compound	space group	functional	density ρ [g/cm³]	energy above the convex hull of competing phases [meV per atom]	cohesive energy of the solid [eV/atom]	lab value
ZnP2O6	P1	r²SCAN	2.63	36	4.99	ZnP2O6 (amorphous): density = 2.88 g/cm³ (melt-quenched glass)